First-principles data

Cd3SeTe2 (P3m1), +1% uniaxial strain along [1-100], other dimensions held
functional: DFT (PBE)
average nearest-neighbour interatomic distance: 2.781 Å
minimum first-shell distance around Te: 2.846 Å
d<sub>max</sub> from Te to its first coordination shell: 2.872 Å

NbRuO<sub>4</sub> (Cmmm), +2% biaxial strain in (001), no Poisson relaxation
functional: DFT (PBEsol)
average nearest-neighbour interatomic distance: 2.020 Å
minimum first-shell distance around Nb: 2.016 Å
d<sub>max</sub> from Nb to its first coordination shell: 2.028 Å

AlAgPdTi (F-43m), at the lattice parameters of TiPdAgGa
functional: DFT (PBEsol)
average nearest-neighbour interatomic distance: 2.704 Å
average nearest-neighbor distance at the 8-coordinate Al site: 2.704 Å

ScSi<sub>2</sub>TaO<sub>8</sub> (I-4), at the lattice parameters of LuSi<sub>2</sub>TaO<sub>8</sub>
functional: DFT (PBE)
average nearest-neighbour interatomic distance: 1.750 Å
average nearest-neighbor distance at the 8-coordinate Sc site: 2.254 Å

Cd<sub>2</sub>SnSeTe<sub>2</sub> (P3m1), at the lattice parameters of SnGe<sub>2</sub>SeTe<sub>2</sub>
functional: rev-vdW-DF2
average nearest-neighbour interatomic distance: 2.982 Å
average distance from the Cd site to the atoms in its nearest-neighbour shell: 2.984 Å

Al<sub>3</sub>Hf<sub>3</sub>C<sub>5</sub> (P6<sub>3</sub>/mmc), +1% biaxial strain in (0001), no Poisson relaxation
functional: DFT (PBEsol)
average nearest-neighbour interatomic distance: 2.135 Å
minimum first-shell distance around C: 1.929 Å
d<sub>max</sub> from C to its first coordination shell: 2.351 Å

rock-salt ZrN (Fm-3m), ε = -2.4% along [110], all other strain components zero
functional: DFT (PBEsol)
average nearest-neighbour interatomic distance: 2.249 Å
minimum first-shell distance around N: 2.249 Å
d<sub>max</sub> from N to its first coordination shell: 2.276 Å

SnSe, nanosheet
functional: DFT (PBEsol)
average nearest-neighbour interatomic distance: 2.691 Å
thickness d from the bottommost to the topmost atom: 2.692 Å
a-axis length: 4.229 Å
b lattice parameter: 4.232 Å
average nearest-neighbor distance at the 5-coordinate Sn site: 2.932 Å

HfZrGe2O8 (I-4), +2% biaxial strain in the (001) plane, other dimensions held
functional: DFT (PBE)
average nearest-neighbour interatomic distance: 1.876 Å
minimum first-shell distance around Zr: 2.186 Å
d<sub>max</sub> from Zr to its first coordination shell: 2.313 Å

VNb<sub>2</sub>Mo<sub>3</sub>S<sub>12</sub>, nanosheet, both in-plane lattice constants changed by +1.5%
functional: DFT (PBE)
average nearest-neighbour interatomic distance: 2.415 Å
thickness d from the bottommost to the topmost atom: 3.105 Å
minimum first-shell distance around V: 2.372 Å
d<sub>max</sub> from V to its first coordination shell: 2.408 Å

WCoP (Pnma), +3.6% [001]/[100] shear strain
functional: DFT (PBEsol)
average nearest-neighbour interatomic distance: 2.236 Å
minimum first-shell distance around Co: 2.164 Å
d<sub>max</sub> from Co to its first coordination shell: 2.327 Å

stannite-type FeCu<sub>2</sub>GeSe<sub>4</sub>, at the lattice parameters of Cu<sub>2</sub>FeSnSe<sub>4</sub>
functional: r2SCAN meta-GGA
average nearest-neighbour interatomic distance: 2.454 Å
average nearest-neighbor distance at the 4-coordinate Ge site: 2.460 Å

MnPS<sub>3</sub> (C2/m), ε = +2.25% along [010], all other strain components zero
functional: r2SCAN+rVV10
average nearest-neighbour interatomic distance: 2.143 Å
minimum first-shell distance around S: 2.027 Å
d<sub>max</sub> from S to its first coordination shell: 2.032 Å

Zn₂AsBr (R3m, rhombohedral), +0.75% shear strain between [0001] and [1-100]
functional: DFT-LDA
average nearest-neighbour interatomic distance: 2.396 Å
minimum first-shell distance around Zn: 2.311 Å
d<sub>max</sub> from Zn to its first coordination shell: 2.343 Å

PtPdP (P-62m), at the lattice parameters of PdNiP
functional: DFT (PBEsol)
average nearest-neighbour interatomic distance: 2.311 Å
average nearest-neighbor distance at the 12-coordinate Pt site: 2.590 Å

Ni<sub>2</sub>PdTiSi<sub>4</sub> (Pm), +3.6% [001]/[010] shear strain
functional: DFT (PBEsol)
average nearest-neighbour interatomic distance: 2.377 Å
minimum first-shell distance around Ni: 2.327 Å
d<sub>max</sub> from Ni to its first coordination shell: 2.964 Å

Ga<sub>2</sub>In<sub>4</sub>PAs<sub>5</sub> (C2), +1.5% biaxial strain in (001), no Poisson relaxation
functional: DFT (PBEsol)
average nearest-neighbour interatomic distance: 2.547 Å
minimum first-shell distance around As: 2.509 Å
d<sub>max</sub> from As to its first coordination shell: 2.648 Å

Al<sub>5</sub>Cu<sub>4</sub>Co<sub>3</sub> (Cmm2), at the lattice parameters of Ir<sub>3</sub>Cu<sub>4</sub>Al<sub>5</sub>
functional: DFT (PBEsol)
average nearest-neighbour interatomic distance: 2.372 Å
average distance from the Co site to the atoms in its nearest-neighbour shell: 2.799 Å

Cd₂Hg₂SeSTe₂ (Pmm2, orthorhombic), -2.25% biaxial strain in the (010) plane, other dimensions held
functional: DFT (PBEsol)
average nearest-neighbour interatomic distance: 2.602 Å
minimum first-shell distance around Se: 2.607 Å
d<sub>max</sub> from Se to its first coordination shell: 2.660 Å

InGaS2 (P-6m2), +3% uniaxial strain along [0001], other dimensions held
functional: PBE+D3(BJ)
average nearest-neighbour interatomic distance: 2.445 Å
minimum first-shell distance around S: 2.386 Å
d<sub>max</sub> from S to its first coordination shell: 2.503 Å

InZn<sub>2</sub>Sc<sub>3</sub>O<sub>8</sub> (Cm), +1.5% biaxial strain in (010), no Poisson relaxation
functional: DFT (PBE)
average nearest-neighbour interatomic distance: 2.065 Å
minimum first-shell distance around Zn: 2.011 Å
d<sub>max</sub> from Zn to its first coordination shell: 2.098 Å

GaBO<sub>3</sub> (R-3c), at the lattice parameters of InBO<sub>3</sub>
functional: DFT (PBE)
average nearest-neighbour interatomic distance: 1.570 Å
average nearest-neighbor distance at the 6-coordinate Ga site: 2.187 Å

Al<sub>4</sub>GeSiS<sub>10</sub> (Pmn2<sub>1</sub>), +1.6% biaxial strain in (001), no Poisson relaxation
functional: DFT (PBE)
average nearest-neighbour interatomic distance: 2.240 Å
minimum first-shell distance around Al: 2.256 Å
d<sub>max</sub> from Al to its first coordination shell: 2.650 Å

AlNiReLu (F-43m), +3.6% biaxial strain in (001), no Poisson relaxation
functional: DFT (PBEsol)
average nearest-neighbour interatomic distance: 2.781 Å
minimum first-shell distance around Al: 2.781 Å
d<sub>max</sub> from Al to its first coordination shell: 2.781 Å